- Si: silicon with 1 Cu and 1 Li added, in charge state +1, structure 55c2ae: PBEsol energy relative to the starting structure -1.02 eV